With a mean-field microkinetic model on r²SCAN+rVV10//rev-vdW-DF2 (worse than guessing on published processes), we obtain for thermal ALD of TaN on N-terminated ε-TaN(10-11) from TaI5, then H2, then NH3 (doses: 10 Pa for 2 s then 100 Pa for 10 s then 100 Pa for 10 s, with 5 s purges) (remark: this model missed its lab check; the model lacks some of a nitride's states, so a lack of growth may be false; self-limited growth, off the film's composition; the amount may depend on the film's assumed reach) a net N growth per cycle (400 °C) of 2.3 atoms/nm² and a net Ta growth per cycle (400 °C) of 1.5 atoms/nm².